Computed values

(100) ZnSc$_{2}$ surface in I4/mmm, tetragonal, 9.8 Å slab
functional: HSE06 hybrid DFT
average DOS within approximately ±0.2 eV of the Fermi level: 0.702 states/eV per atom

(001) Co$_{4}$LaB$_{4}$ surface in P4$_{2}$/n, tetragonal, 5.6 Å slab
functional: WC
average DOS within approximately ±0.2 eV of the Fermi level: 0.760 states/eV per atom

(11$\bar{2}$0) NbHfCN surface in P3m1, trigonal, 4.7 Å slab
functional: r²SCAN+SOC
average DOS within approximately ±0.2 eV of the Fermi level: 0.691 states/eV per atom

Cu$_{4}$As in I4/m, tetragonal
functional: DFT-LDA
average DOS within approximately ±0.2 eV of the Fermi level: 0.295 states/eV per atom

NbWPd2Si2 in P21/m, (010) surface, 3.7 Å film
functional: r²SCAN+SOC
average DOS within approximately ±0.2 eV of the Fermi level: 0.604 states/eV per atom

Ta5Ru in C2/m, (100) surface, 9.7 Å film
functional: r2SCAN meta-GGA
average DOS within approximately ±0.2 eV of the Fermi level: 0.899 states/eV per atom

Au4Cu4Sn in I4/m, (001) surface, 4.3 Å film
functional: vdW-DF2
remark: doubtful
average DOS within approximately ±0.2 eV of the Fermi level: 0.397 states/eV per atom

Pb$_{3}$Yb, (111)-cut slab, about 8 Å thick, with indium in place of the outermost lead
functional: HISS
remark: doubtful
average DOS within approximately ±0.2 eV of the Fermi level: 0.478 states/eV per atom

Sc6IrCo5 in Cmmm, (010) surface, 19.7 Å film
functional: BEEF-vdW
average DOS within approximately ±0.2 eV of the Fermi level: 0.592 states/eV per atom
highest spin magnetic moment among all atomic sites: 0.912 μB

HfNbSn in I4/mmm, (001) surface, 22.7 Å film
functional: DFT-LDA
average DOS within approximately ±0.2 eV of the Fermi level: 0.520 states/eV per atom

SnHf$_{2}$, (001)-cut slab, about 14 Å thick, with niobium in place of the outermost hafnium
functional: WC
average DOS within approximately ±0.2 eV of the Fermi level: 1.348 states/eV per atom

(100) CuYbAs$_{2}$ surface in P4/nmm, tetragonal, 9.7 Å slab
functional: HSEsol
average DOS within approximately ±0.2 eV of the Fermi level: 0.532 states/eV per atom